First-principles data

Compound, Symmetry, Functional, Result
tetragonal La4Rh3Ga16, P4/mmm, r2SCAN meta-GGA, free-carrier plasma energy without interband screening 2.72 eV; minimum unscreened plasma energy over polarizations 1.89 eV; energy of the lowest plasmon mode 13.86 eV; plasmonic figure of merit −ε′/ε″ at 633 nm 0.01; total solar absorptance of an opaque surface 40 %; visible transmittance T_vis at a film thickness of 10 nm 17 %
Y6FeAl2, P-62m, r2SCAN meta-GGA, free-carrier plasma energy without interband screening 2.40 eV; minimum unscreened plasma energy over polarizations 1.59 eV; energy of the lowest plasmon mode 13.01 eV; plasmonic figure of merit −ε′/ε″ at 633 nm 0.12; total solar absorptance of an opaque surface 47 %; visible transmittance T_vis at a film thickness of 10 nm 38 %
Mn3Co4Al, I4/mmm, r2SCAN meta-GGA, "free-carrier plasma energy without interband screening 2.46 eV; minimum unscreened plasma energy over polarizations 2.24 eV; total solar absorptance of an opaque surface 45 %; visible transmittance T_vis at a film thickness of 10 nm 19 %; mean ε2 over 800–2500 nm (interband only, no Drude term) 38"
orthorhombic HoCoSi2, Cmcm, r2SCAN meta-GGA, free-carrier plasma energy without interband screening 4.78 eV; minimum unscreened plasma energy over polarizations 2.79 eV; energy of the lowest plasmon mode 17.58 eV; total solar absorptance of an opaque surface 46 %; visible transmittance T_vis at a film thickness of 10 nm 38 %; bandwidth of hyperbolic dispersion 0.00 eV
Y4RhSn8, Pmm2, r2SCAN meta-GGA, free-carrier plasma energy without interband screening 3.60 eV; minimum unscreened plasma energy over polarizations 2.32 eV; energy of the lowest plasmon mode 13.77 eV; plasmonic figure of merit −ε′/ε″ at 633 nm 0.00; total solar absorptance of an opaque surface 41 %; visible transmittance T_vis at a film thickness of 10 nm 24 %
Pt3Ge, I4/mcm, r2SCAN meta-GGA, "free-carrier plasma energy without interband screening 1.88 eV; minimum unscreened plasma energy over polarizations 1.70 eV; total solar absorptance of an opaque surface 42 %; visible transmittance T_vis at a film thickness of 10 nm 15 %; mean ε2 over 800–2500 nm (interband only, no Drude term) 36"
hexagonal YSc6Mg, P-6m2, r2SCAN meta-GGA, free-carrier plasma energy without interband screening 2.08 eV; minimum unscreened plasma energy over polarizations 1.65 eV; energy of the lowest plasmon mode 12.04 eV; plasmonic figure of merit −ε′/ε″ at 633 nm 0.09; total solar absorptance of an opaque surface 43 %; visible transmittance T_vis at a film thickness of 10 nm 26 %
hexagonal Ti5GeSb3, P63/mcm, r2SCAN meta-GGA, free-carrier plasma energy without interband screening 2.35 eV; minimum unscreened plasma energy over polarizations 2.15 eV; energy of the lowest plasmon mode 17.99 eV; total solar absorptance of an opaque surface 45 %; visible transmittance T_vis at a film thickness of 10 nm 29 %; bandwidth of hyperbolic dispersion 0.00 eV
orthorhombic Ca2CuAl2, Immm, r2SCAN meta-GGA, free-carrier plasma energy without interband screening 4.03 eV; minimum unscreened plasma energy over polarizations 2.79 eV; energy of the lowest plasmon mode 11.97 eV; plasmonic figure of merit −ε′/ε″ at 633 nm 0.65; total solar absorptance of an opaque surface 39 %; visible transmittance T_vis at a film thickness of 10 nm 37 %
tetragonal ordered Hf3In0.5Al0.5, P4/mmm, r2SCAN meta-GGA, free-carrier plasma energy without interband screening 3.26 eV; minimum unscreened plasma energy over polarizations 3.11 eV; energy of the lowest plasmon mode 16.69 eV; plasmonic figure of merit −ε′/ε″ at 633 nm 0.15; total solar absorptance of an opaque surface 38 %; visible transmittance T_vis at a film thickness of 10 nm 19 %
orthorhombic Nb2PtZn, Pmmm, r2SCAN meta-GGA, free-carrier plasma energy without interband screening 5.87 eV; minimum unscreened plasma energy over polarizations 5.21 eV; energy of the lowest plasmon mode 14.67 eV; plasmonic figure of merit −ε′/ε″ at 633 nm 0.04; total solar absorptance of an opaque surface 37 %; visible transmittance T_vis at a film thickness of 10 nm 21 %
tetragonal Sc2MgGaN, P4/mmm, r2SCAN meta-GGA, "free-carrier plasma energy without interband screening 1.28 eV; energy of the lowest plasmon mode 13.84 eV; total solar absorptance of an opaque surface 54 %; visible transmittance T_vis at a film thickness of 10 nm 27 %; bandwidth of hyperbolic dispersion 0.00 eV; mean ε2 over 800–2500 nm (interband only, no Drude term) 20"
orthorhombic HfZrSb, Pnma, r2SCAN meta-GGA, free-carrier plasma energy without interband screening 2.85 eV; minimum unscreened plasma energy over polarizations 2.52 eV; energy of the lowest plasmon mode 17.32 eV; total solar absorptance of an opaque surface 47 %; visible transmittance T_vis at a film thickness of 10 nm 27 %; bandwidth of hyperbolic dispersion 0.00 eV
tetragonal Ca4AgAu3, I4/mmm, r2SCAN meta-GGA, free-carrier plasma energy without interband screening 6.14 eV; minimum unscreened plasma energy over polarizations 6.06 eV; energy of the lowest plasmon mode 10.61 eV; plasmonic figure of merit −ε′/ε″ at 633 nm 0.44; total solar absorptance of an opaque surface 30 %; visible transmittance T_vis at a film thickness of 10 nm 46 %
orthorhombic Au4SiBi, Cmcm, r2SCAN meta-GGA, free-carrier plasma energy without interband screening 4.50 eV; minimum unscreened plasma energy over polarizations 3.94 eV; energy of the lowest plasmon mode 11.21 eV; plasmonic figure of merit −ε′/ε″ at 633 nm 0.32; total solar absorptance of an opaque surface 35 %; visible transmittance T_vis at a film thickness of 10 nm 19 %
hexagonal LaRh4Cu, P-6m2, r2SCAN meta-GGA, free-carrier plasma energy without interband screening 4.18 eV; minimum unscreened plasma energy over polarizations 3.05 eV; energy of the lowest plasmon mode 9.92 eV; plasmonic figure of merit −ε′/ε″ at 633 nm 0.32; total solar absorptance of an opaque surface 33 %; visible transmittance T_vis at a film thickness of 10 nm 17 %